DFT results

GaAlS3 [P321], scheme: MBD-FI, parts: layers by HSE06+MBD-FI (on r2SCAN+rVV10's structures) → exfoliation energy in HSE06+MBD-FI 9.2 meV/Å²
epsilon-FeSi [P2$_1$3] by r2SCAN meta-GGA → formation energy -0.27 eV/atom [expt.: formation enthalpy -19.2 kcal/mol (FeSi type)]
Ni$_2$GeTe [P3m1] by r2SCAN meta-GGA → density 7.50 g/cm³, energy above competing phases 27 meV/atom, cohesive energy 4.09 eV/atom, states at Fermi level 0.47 per eV per atom
Ga$_3$Zr$_6$Sc$_2$C$_4$Cl [P$\bar{6}$m2] by r2SCAN meta-GGA → formation energy -0.97 eV/atom
CuHf$_4$S$_8$ (copper hafnium sulfide) [P3m1] by r2SCAN meta-GGA → volume 21.2 Å³/atom
Rb$_2$UO$_4$ (rubidium uranium oxide) [I4/mmm] by r2SCAN+U → shear modulus 27 GPa, Young's modulus 70 GPa
Nb$_7$As$_2$S$_{14}$ [P2$_1$] by r2SCAN meta-GGA → volume 19.4 Å³/atom
Ba$_3$Sn$_2$As$_4$ (barium tin arsenide) [P2$_1$/c] by r2SCAN+rVV10 → density 5.34 g/cm³, energy above competing phases -30 meV/atom, cohesive energy 3.89 eV/atom
In$_2$Zn$_5$Mg$_6$Sb$_2$O$_{18}$F$_2$ [I$\bar{4}$] by r2SCAN meta-GGA → formation energy -2.21 eV/atom
TiBeSi (titanium beryllium silicide) [Pnma] by r2SCAN meta-GGA → volume 12.3 Å³/atom
ordered In$_{0.5}$Ga$_{0.5}$As [Pca2$_1$] by HSE06 hybrid DFT → calculated least direct gap 0.86 eV, calculated band gap with spin-orbit coupling 0.75 eV [expt.: In0.5Ga0.5As (alloy, F-43m): band gap 0.72 eV (polycrystal, 300 K, direct, n = 5e16 to 2.5e18 cm-3, photoconductivity), band gap 0.81 eV]
CaZn$_2$N$_2$ (calcium zinc nitride) [P$\bar{3}$m1], (0001) face by r2SCAN meta-GGA (remark: on (0001), N next to Zn, H to N) → energy of NH3's fragments side by side in r2SCAN -0.71 eV
Ta-W-Zn compound Ta$_2$WZn$_2$ [I4/mmm] by r2SCAN meta-GGA → bulk modulus 166 GPa
ordered Mg$_{0.4}$Zn$_{0.6}$O [Pna2$_1$] by HSE06 hybrid DFT → volume 11.9 Å³/atom
SrZn$_2$F$_6$ (strontium zinc fluoride) [P$\bar{3}$1m] by HSE06 hybrid DFT → calculated band gap 7.13 eV
Mo$_4$Bi$_3$As$_3$Te$_8$ [P3] by r2SCAN+rVV10 → magnetic moment 0.00 μB/atom
LaYbTiN$_3$ (lanthanum ytterbium titanium nitride) [C2/c] by r2SCAN meta-GGA → magnetic moment 0.00 μB/atom
Ho-Pt compound Ho$_5$Pt$_3$ [P4/ncc] by DFT (PBEsol) → density 12.66 g/cm³, states at Fermi level 0.97 per eV per atom
Sr$_2$SnO (strontium tin oxide) [Cmcm] by HSEsol → density 5.04 g/cm³, energy above competing phases 50 meV/atom
Bi$_4$PbSi$_5$O$_{18}$ [Pm] by HSE06 hybrid DFT → calculated least direct gap 3.36 eV
1T-VS2 [P-3m1] by HSE06 hybrid DFT → calculated band gap 0.40 eV
CdV$_2$O$_5$ (cadmium vanadium oxide) [Cmcm] by r2SCAN meta-GGA → magnetic moment 0.00 μB/atom
Fe$_{16}$MgSr$_{16}$Ba$_7$N$_{32}$ [Pm] by r2SCAN meta-GGA → largest atomic moment 1.79 μB, magnetisation 0.00 T
Na2BeSiSe4 [I-4] by r2SCAN meta-GGA → electrons' distance to the next band at their edge 0.33 eV, holes' least distance to the next band, among the states near their edge 0.49 eV, hole mass in the lightest direction 0.41 mₑ, hole mass in the heaviest direction 1.00 mₑ, distance from the holes' edge to the other spin's 0.00 eV, holes' distance to the next band at their edge 0.57 eV